According to transition-state theory on HSE06-D3(BJ)//r²SCAN+rVV10, the reaction O-[C8H11O2Si]* + HfCp(NMe2)3 → O-Hf(C5H5)(NMe2)2* + [C8H11O2Si]NMe2* (HfCp(NMe2)3 = (cyclopentadienyl)tris(dimethylamido)hafnium) at a full inhibitor layer of trimethoxy(phenyl)silane (bound by SiPh(OMe)3 + H* → SiC8H11O2* + CH4O; 2.5 per nm²), less one molecule per cell, on OH-terminated amorphous HfO2 (6.7 OH nm⁻²) (1.19 nm² periodic slab, gas held at 10 Pa) (remark: not checked against measurements; a spectator ligand has slipped on or left its metal; an unconfirmed saddle; one patch of a glass that a learned potential made; other bonds change too; the product can fall back, so it assumes a further step that takes 1 s; the reference layer relaxed to a lower form; with estimated vibrations) has a log10 of the net rate per site in s⁻¹ at 150 °C, for this reaction in the absence of competing ones of -27.3, a log10 of the net rate per site in s⁻¹ at 250 °C, for this reaction in the absence of competing ones of -25.4 and a log10 of the net rate per site in s⁻¹ at 350 °C, for this reaction in the absence of competing ones of -24.2. At the optB88-vdW//r²SCAN+rVV10 level, the reaction [C12H28NSi]* + Ru(EtCp)2 → EtCp* + [C12H28NSi]Ru(EtCp)* (Ru(EtCp)2 = bis(ethylcyclopentadienyl)ruthenium) at a full inhibitor layer of (dimethylamino)dimethyl(octyl)silane (bound by SiMe2(nOct)(NMe2) → SiC12H28N* + ½ H2; 1.1 per nm²), less one molecule per cell, on clean TiN(100) surface (A = 1.78 nm² per cell) (remark: not checked against measurements; from a constrained structure, not a true saddle; its electronic state is in doubt) shows an apparent activation energy relative to the separated reactants of 3.78 eV and an Ea from the adsorbed state of 5.19 eV. At the HSE06-D3(BJ)//r²SCAN+rVV10 level, the reaction N-H* + HfCp(NMe2)3 → N-Hf(C5H5)(NMe2)2* + HNMe2 (HfCp(NMe2)3 = (cyclopentadienyl)tris(dimethylamido)hafnium) on NH2-terminated α-cristobalite SiO2(101) (4.9 NH2/nm²) (A = 1.63 nm² per cell) (remark: r2SCAN+rVV10 missed its lab check on barriers; the slab has a lower form; the surface is metastable, as it has a lower form) shows an Ea from the adsorbed state of 0.58 eV and an apparent activation energy relative to the separated reactants of -0.37 eV. According to r²SCAN+rVV10, WF6 adsorbed on a full inhibitor layer of bis(dimethylamino)dimethylsilane (bound by SiMe2(NMe2)2 → SiC4H12N* + C2H6N*; 1.3 per nm²) on W(110) (clean surface) (A = 1.48 nm² per cell) (remark: the inhibitors move aside, over an unknown barrier) has a closest approach of the molecule's F to any surface W atom of 2.05 Å, a shortest W(molecule)–W(surface) distance of 2.77 Å, a h(W) of the precursor above the uppermost heavy atom of the unperturbed layer of -1.3 Å and a net Bader charge of the adsorbed molecule of -1.88 e. At the optB88-vdW//r²SCAN+rVV10 level, tris(tert-butoxy)(hydroxy)silane adsorbed on a full inhibitor layer of butanethiol (bound by BuSH → C4H9S* + ½ H2; 5.7 per nm²), less one molecule per cell, on Ru(0001) (clean surface) (A = 1.57 nm² per cell) (remark: not checked against measurements) shows a ΔE_ads for the molecularly adsorbed state (negative = stable) of -1.04 eV.